First-principles data

| crystal | space group | case | theory | result |
|---|---|---|---|---|
| niobium disulfide (NbS2) | - | two-dimensional crystal, lattice fixed to that of MoS2 | revPBE | density of states within about 0.4 eV of the Fermi energy 0.477 states/eV per atom |
| HfCo4Al8 | I4/mmm | - | GGA-PBEsol | density of states within about 0.4 eV of the Fermi energy 0.617 states/eV per atom |
| Li2Pd3SO8 | R-3m | - | r2SCAN+rVV10 | density of states within about 0.4 eV of the Fermi energy 0.353 states/eV per atom |
| AgCuAu2Sn2 | Cmcm | -1.2% biaxial strain in the (001) plane | GGA-PBE | density of states within about 0.4 eV of the Fermi energy 0.327 states/eV per atom; average in-plane stress (tensile positive) -1.697 GPa |
| PtNiGe2 | P21/c | -1.2% uniaxial strain along [001] | GGA-PBEsol | density of states within about 0.4 eV of the Fermi energy 0.303 states/eV per atom; E_strain 1.025 meV per atom; σ (uniaxial, tension positive) -1.893 GPa |
| Sn3C2Ge | P3m1, no. 156 | -3.6% (0001) biaxial strain | revTPSS | density of states within about 0.4 eV of the Fermi energy 0.341 states/eV per atom |
| Pb3SnRu2O9 | P4/mmm | - | GGA-PBEsol | density of states within about 0.4 eV of the Fermi energy 0.370 states/eV per atom; spin polarization around the Fermi energy -17.31 %; maximum local spin moment 0.960 μ_B |
| Co4NiSi10 | C2/m, no. 12 | uniaxial strain ε = -2.4% along [010] | optB88-vdW | density of states within about 0.4 eV of the Fermi energy 0.299 states/eV per atom; E_strain 4.330 meV per atom; σ (uniaxial, tension positive) -4.229 GPa |
| nickel oxide (NiO) | - | two-dimensional crystal | GGA-PBE | density of states within about 0.4 eV of the Fermi energy 0.837 states/eV per atom; spin polarization around the Fermi energy -35.97 %; maximum local spin moment 0.805 μ_B |
| Al5InN4As2 | Cm | - | RPBE | density of states within about 0.4 eV of the Fermi energy 0.045 states/eV per atom |
| Cu2OS | P21/m | on the lattice of Fe2OS | GGA-PBE | density of states within about 0.4 eV of the Fermi energy 0.538 states/eV per atom |
| Mo6C5 | C2/m, no. 12 | - | vdW-DF-cx | density of states within about 0.4 eV of the Fermi energy 0.579 states/eV per atom |
| Ta2WMo3C6 | Cm, no. 8 | uniaxial strain ε = +3% along [001] | GGA-PBE | density of states within about 0.4 eV of the Fermi energy 0.460 states/eV per atom; E_strain 9.403 meV per atom; σ (uniaxial, tension positive) 9.585 GPa |
| ZrTi2NbSi8 | Amm2, no. 38 | - | GGA-PBEsol | density of states within about 0.4 eV of the Fermi energy 0.341 states/eV per atom |
| TiMo3CN3 | P3m1, no. 156 | - | GGA-PBE | density of states within about 0.4 eV of the Fermi energy 0.459 states/eV per atom |
| Fe13Sn3 | Pm-3m, no. 221 | at 5 GPa | GGA-PBE | density of states within about 0.4 eV of the Fermi energy 0.893 states/eV per atom; spin polarization around the Fermi energy -19.26 %; maximum local spin moment 2.514 μ_B |